Simulation summary

- AgCo2Se4 (space group Fd-3m): r2SCAN+rVV10 density 6.82 g/cm³, energy above competing phases 20 meV/atom, cohesive energy 3.71 eV/atom, states at Fermi level 0.45 per eV per atom
- Os2VAl (space group Fm-3m): DFT-r2SCAN density 14.12 g/cm³, cohesive energy 6.70 eV/atom, states at Fermi level 0.165 per eV per atom